With DFT-PBEsol, we obtain for tetragonal CdMn5Se in P4/mmm, no. 123 (-1.6% biaxial strain in the (001) plane) a net magnetic moment of 0.0 μB per atom.